First-principles data

compound & symmetry & system & experimental value & theory & remark & result \\
\hline
ZnGa2SnN4 & I-4 & temperature: 300, grain: 20 & - & HSE & - & lattice thermal conductivity along the most conductive direction at room temperature from the Boltzmann transport equation with HSE06 66.67 W m⁻¹ K⁻¹; average isotopically pure lattice thermal conductivity at room temperature (BTE, HSE06) 73.91 W m⁻¹ K⁻¹; 4-phonon scattering normalised by total scattering for heat-transporting modes at room temperature (phonon Boltzmann equation, HSE06 hybrid DFT) 3.4 %; thermal-conductivity-weighted median phonon mean free path at room temperature from HSE06 BTE calculations 322.6 nm; κ_lat (a axis, 300 K, HSE06 BTE) 65.23 W m⁻¹ K⁻¹; HSE06 phonon thermal conductivity in the b direction at room temperature from Boltzmann transport theory 65.23 W m⁻¹ K⁻¹ \\
Tl4Al3Si3O12F & P-43n & temperature: 300 & - & HSE & - & lattice thermal conductivity along the most conductive direction at room temperature from the Boltzmann transport equation with HSE06 1.58 W m⁻¹ K⁻¹; average isotopically pure lattice thermal conductivity at room temperature (BTE, HSE06) 1.58 W m⁻¹ K⁻¹; 4-phonon scattering normalised by total scattering for heat-transporting modes at room temperature (phonon Boltzmann equation, HSE06 hybrid DFT) 16.0 %; thermal-conductivity-weighted median phonon mean free path at room temperature from HSE06 BTE calculations 4.4 nm; κ_lat (a axis, 300 K, HSE06 BTE) 1.58 W m⁻¹ K⁻¹; HSE06 phonon thermal conductivity in the b direction at room temperature from Boltzmann transport theory 1.58 W m⁻¹ K⁻¹ \\
zinc-blende gallium nitride & F-43m & temperature: 300, grain: 2 & GaN (P63mc): thermal conductivity 2 W/(cm K) (single crystal, 1e+18 carriers per cm³, in the basal plane, 298 K, n-type, laser flash) & HSE & - & lattice thermal conductivity along the most conductive direction at room temperature from the Boltzmann transport equation with HSE06 226.42 W m⁻¹ K⁻¹; average isotopically pure lattice thermal conductivity at room temperature (BTE, HSE06) 326.67 W m⁻¹ K⁻¹; 4-phonon scattering normalised by total scattering for heat-transporting modes at room temperature (phonon Boltzmann equation, HSE06 hybrid DFT) 5.6 %; thermal-conductivity-weighted median phonon mean free path at room temperature from HSE06 BTE calculations 285.8 nm; κ_lat (a axis, 300 K, HSE06 BTE) 226.42 W m⁻¹ K⁻¹; HSE06 phonon thermal conductivity in the b direction at room temperature from Boltzmann transport theory 226.42 W m⁻¹ K⁻¹ \\
MnPdPt2O6 & Cmmm & temperature: 300 & - & HSE & without scattering by spins & lattice thermal conductivity along the most conductive direction at room temperature from the Boltzmann transport equation with HSE06 43.37 W m⁻¹ K⁻¹; average isotopically pure lattice thermal conductivity at room temperature (BTE, HSE06) 31.37 W m⁻¹ K⁻¹; κ_lat (a axis, 300 K, HSE06 BTE) 29.27 W m⁻¹ K⁻¹; HSE06 phonon thermal conductivity in the b direction at room temperature from Boltzmann transport theory 19.66 W m⁻¹ K⁻¹; HSE06 lattice thermal conductivity κ_lat in the c direction at room temperature from the phonon Boltzmann equation 43.37 W m⁻¹ K⁻¹ \\
antifluorite K2O & Fm-3m & temperature: 300 & - & HSE & - & lattice thermal conductivity along the most conductive direction at room temperature from the Boltzmann transport equation with HSE06 3.70 W m⁻¹ K⁻¹; average isotopically pure lattice thermal conductivity at room temperature (BTE, HSE06) 3.72 W m⁻¹ K⁻¹; 4-phonon scattering normalised by total scattering for heat-transporting modes at room temperature (phonon Boltzmann equation, HSE06 hybrid DFT) 19.0 %; thermal-conductivity-weighted median phonon mean free path at room temperature from HSE06 BTE calculations 7.7 nm; κ_lat (a axis, 300 K, HSE06 BTE) 3.70 W m⁻¹ K⁻¹; HSE06 phonon thermal conductivity in the b direction at room temperature from Boltzmann transport theory 3.70 W m⁻¹ K⁻¹ \\
CaAs2O6 & P-31m & temperature: 300 & - & HSE & - & lattice thermal conductivity along the most conductive direction at room temperature from the Boltzmann transport equation with HSE06 23.21 W m⁻¹ K⁻¹; average isotopically pure lattice thermal conductivity at room temperature (BTE, HSE06) 18.16 W m⁻¹ K⁻¹; 4-phonon scattering normalised by total scattering for heat-transporting modes at room temperature (phonon Boltzmann equation, HSE06 hybrid DFT) 3.7 %; thermal-conductivity-weighted median phonon mean free path at room temperature from HSE06 BTE calculations 39.2 nm; κ_lat (a axis, 300 K, HSE06 BTE) 23.21 W m⁻¹ K⁻¹; HSE06 phonon thermal conductivity in the b direction at room temperature from Boltzmann transport theory 23.21 W m⁻¹ K⁻¹ \\
Rb2Si4O9 & P-1 & temperature: 300 & - & HSE & - & lattice thermal conductivity along the most conductive direction at room temperature from the Boltzmann transport equation with HSE06 2.10 W m⁻¹ K⁻¹; average isotopically pure lattice thermal conductivity at room temperature (BTE, HSE06) 1.29 W m⁻¹ K⁻¹; 4-phonon scattering normalised by total scattering for heat-transporting modes at room temperature (phonon Boltzmann equation, HSE06 hybrid DFT) 27.5 %; thermal-conductivity-weighted median phonon mean free path at room temperature from HSE06 BTE calculations 1.8 nm; κ_lat (a axis, 300 K, HSE06 BTE) 2.10 W m⁻¹ K⁻¹; HSE06 phonon thermal conductivity in the b direction at room temperature from Boltzmann transport theory 0.62 W m⁻¹ K⁻¹ \\
zinc-blende beryllium oxide & - & temperature: 300 & BeO (bromellite, P63mc): thermal conductivity 370 W/(m K) (in the basal plane) & HSE & - & lattice thermal conductivity along the most conductive direction at room temperature from the Boltzmann transport equation with HSE06 468.12 W m⁻¹ K⁻¹; average isotopically pure lattice thermal conductivity at room temperature (BTE, HSE06) 478.10 W m⁻¹ K⁻¹; 4-phonon scattering normalised by total scattering for heat-transporting modes at room temperature (phonon Boltzmann equation, HSE06 hybrid DFT) 5.1 %; thermal-conductivity-weighted median phonon mean free path at room temperature from HSE06 BTE calculations 115.0 nm; κ_lat (a axis, 300 K, HSE06 BTE) 468.12 W m⁻¹ K⁻¹; HSE06 phonon thermal conductivity in the b direction at room temperature from Boltzmann transport theory 468.12 W m⁻¹ K⁻¹ \\
Ag2BeSiO4 & I-4 & temperature: 300 & - & HSE & - & lattice thermal conductivity along the most conductive direction at room temperature from the Boltzmann transport equation with HSE06 3.44 W m⁻¹ K⁻¹; average isotopically pure lattice thermal conductivity at room temperature (BTE, HSE06) 3.28 W m⁻¹ K⁻¹; 4-phonon scattering normalised by total scattering for heat-transporting modes at room temperature (phonon Boltzmann equation, HSE06 hybrid DFT) 25.0 %; thermal-conductivity-weighted median phonon mean free path at room temperature from HSE06 BTE calculations 12.3 nm; κ_lat (a axis, 300 K, HSE06 BTE) 3.44 W m⁻¹ K⁻¹; HSE06 phonon thermal conductivity in the b direction at room temperature from Boltzmann transport theory 3.44 W m⁻¹ K⁻¹ \\
Na2PtO2 & Immm & temperature: 300 & - & HSE & - & lattice thermal conductivity along the most conductive direction at room temperature from the Boltzmann transport equation with HSE06 50.62 W m⁻¹ K⁻¹; average isotopically pure lattice thermal conductivity at room temperature (BTE, HSE06) 22.19 W m⁻¹ K⁻¹; 4-phonon scattering normalised by total scattering for heat-transporting modes at room temperature (phonon Boltzmann equation, HSE06 hybrid DFT) 13.7 %; thermal-conductivity-weighted median phonon mean free path at room temperature from HSE06 BTE calculations 61.7 nm; κ_lat (a axis, 300 K, HSE06 BTE) 8.42 W m⁻¹ K⁻¹; HSE06 phonon thermal conductivity in the b direction at room temperature from Boltzmann transport theory 50.62 W m⁻¹ K⁻¹ \\
AlWO4 & C2/m & temperature: 300 & - & HSE & - & lattice thermal conductivity along the most conductive direction at room temperature from the Boltzmann transport equation with HSE06 44.79 W m⁻¹ K⁻¹; average isotopically pure lattice thermal conductivity at room temperature (BTE, HSE06) 32.15 W m⁻¹ K⁻¹; 4-phonon scattering normalised by total scattering for heat-transporting modes at room temperature (phonon Boltzmann equation, HSE06 hybrid DFT) 3.0 %; thermal-conductivity-weighted median phonon mean free path at room temperature from HSE06 BTE calculations 69.6 nm; κ_lat (a axis, 300 K, HSE06 BTE) 24.29 W m⁻¹ K⁻¹; HSE06 phonon thermal conductivity in the b direction at room temperature from Boltzmann transport theory 44.79 W m⁻¹ K⁻¹ \\
Fe3Ru3Al4Si6 & P-4n2 & temperature: 300 & - & HSE & - & lattice thermal conductivity along the most conductive direction at room temperature from the Boltzmann transport equation with HSE06 8.73 W m⁻¹ K⁻¹; average isotopically pure lattice thermal conductivity at room temperature (BTE, HSE06) 8.47 W m⁻¹ K⁻¹; 4-phonon scattering normalised by total scattering for heat-transporting modes at room temperature (phonon Boltzmann equation, HSE06 hybrid DFT) 3.5 %; thermal-conductivity-weighted median phonon mean free path at room temperature from HSE06 BTE calculations 73.4 nm; κ_lat (a axis, 300 K, HSE06 BTE) 8.73 W m⁻¹ K⁻¹; HSE06 phonon thermal conductivity in the b direction at room temperature from Boltzmann transport theory 8.73 W m⁻¹ K⁻¹ \\
MgVO2 & R-3m & temperature: 300 & - & HSE & without scattering by spins & lattice thermal conductivity along the most conductive direction at room temperature from the Boltzmann transport equation with HSE06 38.09 W m⁻¹ K⁻¹; average isotopically pure lattice thermal conductivity at room temperature (BTE, HSE06) 36.61 W m⁻¹ K⁻¹; κ_lat (a axis, 300 K, HSE06 BTE) 38.09 W m⁻¹ K⁻¹; HSE06 phonon thermal conductivity in the b direction at room temperature from Boltzmann transport theory 38.09 W m⁻¹ K⁻¹; HSE06 lattice thermal conductivity κ_lat in the c direction at room temperature from the phonon Boltzmann equation 28.67 W m⁻¹ K⁻¹ \\
zinc hexafluorosilicate (ZnSiF6) & R-3 & temperature: 300 & - & HSE & - & lattice thermal conductivity along the most conductive direction at room temperature from the Boltzmann transport equation with HSE06 3.98 W m⁻¹ K⁻¹; average isotopically pure lattice thermal conductivity at room temperature (BTE, HSE06) 3.27 W m⁻¹ K⁻¹; 4-phonon scattering normalised by total scattering for heat-transporting modes at room temperature (phonon Boltzmann equation, HSE06 hybrid DFT) 21.2 %; thermal-conductivity-weighted median phonon mean free path at room temperature from HSE06 BTE calculations 14.9 nm; κ_lat (a axis, 300 K, HSE06 BTE) 2.89 W m⁻¹ K⁻¹; HSE06 phonon thermal conductivity in the b direction at room temperature from Boltzmann transport theory 2.89 W m⁻¹ K⁻¹ \\
GaSiCN & R3m & temperature: 300, grain: 20 & - & HSE & - & lattice thermal conductivity along the most conductive direction at room temperature from the Boltzmann transport equation with HSE06 183.62 W m⁻¹ K⁻¹; average isotopically pure lattice thermal conductivity at room temperature (BTE, HSE06) 185.43 W m⁻¹ K⁻¹; 4-phonon scattering normalised by total scattering for heat-transporting modes at room temperature (phonon Boltzmann equation, HSE06 hybrid DFT) 1.8 %; thermal-conductivity-weighted median phonon mean free path at room temperature from HSE06 BTE calculations 428.5 nm; κ_lat (a axis, 300 K, HSE06 BTE) 183.62 W m⁻¹ K⁻¹; HSE06 phonon thermal conductivity in the b direction at room temperature from Boltzmann transport theory 183.62 W m⁻¹ K⁻¹ \\
sodium cuprate(III) (NaCuO2) & C2/m & temperature: 300 & - & HSE & - & lattice thermal conductivity along the most conductive direction at room temperature from the Boltzmann transport equation with HSE06 37.98 W m⁻¹ K⁻¹; average isotopically pure lattice thermal conductivity at room temperature (BTE, HSE06) 16.73 W m⁻¹ K⁻¹; 4-phonon scattering normalised by total scattering for heat-transporting modes at room temperature (phonon Boltzmann equation, HSE06 hybrid DFT) 17.4 %; thermal-conductivity-weighted median phonon mean free path at room temperature from HSE06 BTE calculations 19.6 nm; κ_lat (a axis, 300 K, HSE06 BTE) 4.86 W m⁻¹ K⁻¹; HSE06 phonon thermal conductivity in the b direction at room temperature from Boltzmann transport theory 37.98 W m⁻¹ K⁻¹ \\
Li2CuVSe2S2 & Cmm2 & temperature: 300 & - & HSE & - & lattice thermal conductivity along the most conductive direction at room temperature from the Boltzmann transport equation with HSE06 8.15 W m⁻¹ K⁻¹; average isotopically pure lattice thermal conductivity at room temperature (BTE, HSE06) 4.55 W m⁻¹ K⁻¹; 4-phonon scattering normalised by total scattering for heat-transporting modes at room temperature (phonon Boltzmann equation, HSE06 hybrid DFT) 25.2 %; thermal-conductivity-weighted median phonon mean free path at room temperature from HSE06 BTE calculations 56.0 nm; κ_lat (a axis, 300 K, HSE06 BTE) 2.84 W m⁻¹ K⁻¹; HSE06 phonon thermal conductivity in the b direction at room temperature from Boltzmann transport theory 2.49 W m⁻¹ K⁻¹ \\
NdLuSc2O6 & Pmc2_1 & temperature: 300 & - & HSE & - & lattice thermal conductivity along the most conductive direction at room temperature from the Boltzmann transport equation with HSE06 2.31 W m⁻¹ K⁻¹; average isotopically pure lattice thermal conductivity at room temperature (BTE, HSE06) 2.20 W m⁻¹ K⁻¹; 4-phonon scattering normalised by total scattering for heat-transporting modes at room temperature (phonon Boltzmann equation, HSE06 hybrid DFT) 20.0 %; thermal-conductivity-weighted median phonon mean free path at room temperature from HSE06 BTE calculations 23.2 nm; κ_lat (a axis, 300 K, HSE06 BTE) 2.07 W m⁻¹ K⁻¹; HSE06 phonon thermal conductivity in the b direction at room temperature from Boltzmann transport theory 2.20 W m⁻¹ K⁻¹ \\
Cs3InSb2 & Immm & temperature: 300 & - & HSE & - & lattice thermal conductivity along the most conductive direction at room temperature from the Boltzmann transport equation with HSE06 0.27 W m⁻¹ K⁻¹; average isotopically pure lattice thermal conductivity at room temperature (BTE, HSE06) 0.24 W m⁻¹ K⁻¹; 4-phonon scattering normalised by total scattering for heat-transporting modes at room temperature (phonon Boltzmann equation, HSE06 hybrid DFT) 16.9 %; thermal-conductivity-weighted median phonon mean free path at room temperature from HSE06 BTE calculations 10.7 nm; κ_lat (a axis, 300 K, HSE06 BTE) 0.23 W m⁻¹ K⁻¹; HSE06 phonon thermal conductivity in the b direction at room temperature from Boltzmann transport theory 0.22 W m⁻¹ K⁻¹ \\
cubic ceria & - & temperature: 300 & thermal conductivity 11.5 W/(m K) (ceramic, 310.9 K, bulk density 6.20 g/cm3) & HSE & - & lattice thermal conductivity along the most conductive direction at room temperature from the Boltzmann transport equation with HSE06 13.37 W m⁻¹ K⁻¹; average isotopically pure lattice thermal conductivity at room temperature (BTE, HSE06) 13.38 W m⁻¹ K⁻¹; 4-phonon scattering normalised by total scattering for heat-transporting modes at room temperature (phonon Boltzmann equation, HSE06 hybrid DFT) 5.2 %; thermal-conductivity-weighted median phonon mean free path at room temperature from HSE06 BTE calculations 7.3 nm; κ_lat (a axis, 300 K, HSE06 BTE) 13.37 W m⁻¹ K⁻¹; HSE06 phonon thermal conductivity in the b direction at room temperature from Boltzmann transport theory 13.37 W m⁻¹ K⁻¹ \\
ZnGa4P4S & R3m & temperature: 300 & - & HSE & - & lattice thermal conductivity along the most conductive direction at room temperature from the Boltzmann transport equation with HSE06 36.84 W m⁻¹ K⁻¹; average isotopically pure lattice thermal conductivity at room temperature (BTE, HSE06) 37.12 W m⁻¹ K⁻¹; 4-phonon scattering normalised by total scattering for heat-transporting modes at room temperature (phonon Boltzmann equation, HSE06 hybrid DFT) 10.1 %; thermal-conductivity-weighted median phonon mean free path at room temperature from HSE06 BTE calculations 473.1 nm; κ_lat (a axis, 300 K, HSE06 BTE) 36.84 W m⁻¹ K⁻¹; HSE06 phonon thermal conductivity in the b direction at room temperature from Boltzmann transport theory 36.84 W m⁻¹ K⁻¹ \\
KV4O10F & Cmc2_1 & temperature: 300 & - & HSE & - & lattice thermal conductivity along the most conductive direction at room temperature from the Boltzmann transport equation with HSE06 1.62 W m⁻¹ K⁻¹; average isotopically pure lattice thermal conductivity at room temperature (BTE, HSE06) 1.32 W m⁻¹ K⁻¹; 4-phonon scattering normalised by total scattering for heat-transporting modes at room temperature (phonon Boltzmann equation, HSE06 hybrid DFT) 17.0 %; thermal-conductivity-weighted median phonon mean free path at room temperature from HSE06 BTE calculations 2.2 nm; κ_lat (a axis, 300 K, HSE06 BTE) 0.73 W m⁻¹ K⁻¹; HSE06 phonon thermal conductivity in the b direction at room temperature from Boltzmann transport theory 1.62 W m⁻¹ K⁻¹ \\
Ru2AlP & P21 & temperature: 300 & - & HSE & - & lattice thermal conductivity along the most conductive direction at room temperature from the Boltzmann transport equation with HSE06 16.12 W m⁻¹ K⁻¹; average isotopically pure lattice thermal conductivity at room temperature (BTE, HSE06) 15.68 W m⁻¹ K⁻¹; 4-phonon scattering normalised by total scattering for heat-transporting modes at room temperature (phonon Boltzmann equation, HSE06 hybrid DFT) 2.3 %; thermal-conductivity-weighted median phonon mean free path at room temperature from HSE06 BTE calculations 80.0 nm; κ_lat (a axis, 300 K, HSE06 BTE) 15.62 W m⁻¹ K⁻¹; HSE06 phonon thermal conductivity in the b direction at room temperature from Boltzmann transport theory 16.12 W m⁻¹ K⁻¹ \\
M-LiTa3O8 & - & - & - & HSE & - & lattice thermal conductivity along the most conductive direction at room temperature from the Boltzmann transport equation with HSE06 3.36 W m⁻¹ K⁻¹ \\
UV(BO3)2 & R-3 & temperature: 300, grain: 50 & - & HSE & without scattering by spins & lattice thermal conductivity along the most conductive direction at room temperature from the Boltzmann transport equation with HSE06 8.50 W m⁻¹ K⁻¹; average isotopically pure lattice thermal conductivity at room temperature (BTE, HSE06) 8.10 W m⁻¹ K⁻¹; κ_lat (a axis, 300 K, HSE06 BTE) 8.50 W m⁻¹ K⁻¹; HSE06 phonon thermal conductivity in the b direction at room temperature from Boltzmann transport theory 8.50 W m⁻¹ K⁻¹; HSE06 lattice thermal conductivity κ_lat in the c direction at room temperature from the phonon Boltzmann equation 7.08 W m⁻¹ K⁻¹ \\
AgMg2GaS4 & I-42m & - & - & HSE & - & lattice thermal conductivity along the most conductive direction at room temperature from the Boltzmann transport equation with HSE06 3.80 W m⁻¹ K⁻¹ \\
Be2H2Se & I-42d & temperature: 300, grain: 20 & - & HSE & - & lattice thermal conductivity along the most conductive direction at room temperature from the Boltzmann transport equation with HSE06 30.72 W m⁻¹ K⁻¹; average isotopically pure lattice thermal conductivity at room temperature (BTE, HSE06) 34.22 W m⁻¹ K⁻¹; 4-phonon scattering normalised by total scattering for heat-transporting modes at room temperature (phonon Boltzmann equation, HSE06 hybrid DFT) 5.5 %; thermal-conductivity-weighted median phonon mean free path at room temperature from HSE06 BTE calculations 203.3 nm; κ_lat (a axis, 300 K, HSE06 BTE) 30.72 W m⁻¹ K⁻¹; HSE06 phonon thermal conductivity in the b direction at room temperature from Boltzmann transport theory 30.72 W m⁻¹ K⁻¹ \\
BaAgCuSiSe4 & Cc & temperature: 300 & - & HSE & - & lattice thermal conductivity along the most conductive direction at room temperature from the Boltzmann transport equation with HSE06 0.65 W m⁻¹ K⁻¹; average isotopically pure lattice thermal conductivity at room temperature (BTE, HSE06) 0.60 W m⁻¹ K⁻¹; 4-phonon scattering normalised by total scattering for heat-transporting modes at room temperature (phonon Boltzmann equation, HSE06 hybrid DFT) 17.8 %; thermal-conductivity-weighted median phonon mean free path at room temperature from HSE06 BTE calculations 26.3 nm; κ_lat (a axis, 300 K, HSE06 BTE) 0.57 W m⁻¹ K⁻¹; HSE06 phonon thermal conductivity in the b direction at room temperature from Boltzmann transport theory 0.55 W m⁻¹ K⁻¹ \\
MgO & Fm-3m & temperature: 300 & thermal conductivity 37.7 W/(m K) (298 K) & HSE & - & lattice thermal conductivity along the most conductive direction at room temperature from the Boltzmann transport equation with HSE06 54.28 W m⁻¹ K⁻¹; average isotopically pure lattice thermal conductivity at room temperature (BTE, HSE06) 60.99 W m⁻¹ K⁻¹; 4-phonon scattering normalised by total scattering for heat-transporting modes at room temperature (phonon Boltzmann equation, HSE06 hybrid DFT) 10.5 %; thermal-conductivity-weighted median phonon mean free path at room temperature from HSE06 BTE calculations 41.8 nm; κ_lat (a axis, 300 K, HSE06 BTE) 54.28 W m⁻¹ K⁻¹; HSE06 phonon thermal conductivity in the b direction at room temperature from Boltzmann transport theory 54.28 W m⁻¹ K⁻¹ \\
cubic aluminum phosphide & - & temperature: 300 & thermal conductivity 90 W/(m K) (zincblende, 298 K) & HSE06+D3 & - & lattice thermal conductivity along the most conductive direction at room temperature from the Boltzmann transport equation with HSE06 111.49 W m⁻¹ K⁻¹; average isotopically pure lattice thermal conductivity at room temperature (BTE, HSE06) 111.49 W m⁻¹ K⁻¹; 4-phonon scattering normalised by total scattering for heat-transporting modes at room temperature (phonon Boltzmann equation, HSE06 hybrid DFT) 9.0 %; thermal-conductivity-weighted median phonon mean free path at room temperature from HSE06 BTE calculations 385.1 nm; κ_lat (a axis, 300 K, HSE06 BTE) 111.49 W m⁻¹ K⁻¹; HSE06 phonon thermal conductivity in the b direction at room temperature from Boltzmann transport theory 111.49 W m⁻¹ K⁻¹ \\
lutetium oxyhydride (LuHO) & F-43m & temperature: 300 & - & HSE & - & lattice thermal conductivity along the most conductive direction at room temperature from the Boltzmann transport equation with HSE06 31.35 W m⁻¹ K⁻¹; average isotopically pure lattice thermal conductivity at room temperature (BTE, HSE06) 31.38 W m⁻¹ K⁻¹; 4-phonon scattering normalised by total scattering for heat-transporting modes at room temperature (phonon Boltzmann equation, HSE06 hybrid DFT) 8.1 %; thermal-conductivity-weighted median phonon mean free path at room temperature from HSE06 BTE calculations 85.3 nm; κ_lat (a axis, 300 K, HSE06 BTE) 31.35 W m⁻¹ K⁻¹; HSE06 phonon thermal conductivity in the b direction at room temperature from Boltzmann transport theory 31.35 W m⁻¹ K⁻¹ \\
Cu6SnTa6SiO22 & R-3 & temperature: 300 & - & HSE & - & lattice thermal conductivity along the most conductive direction at room temperature from the Boltzmann transport equation with HSE06 2.18 W m⁻¹ K⁻¹; average isotopically pure lattice thermal conductivity at room temperature (BTE, HSE06) 1.74 W m⁻¹ K⁻¹; 4-phonon scattering normalised by total scattering for heat-transporting modes at room temperature (phonon Boltzmann equation, HSE06 hybrid DFT) 30.9 %; thermal-conductivity-weighted median phonon mean free path at room temperature from HSE06 BTE calculations 3.8 nm; κ_lat (a axis, 300 K, HSE06 BTE) 1.51 W m⁻¹ K⁻¹; HSE06 phonon thermal conductivity in the b direction at room temperature from Boltzmann transport theory 1.51 W m⁻¹ K⁻¹ \\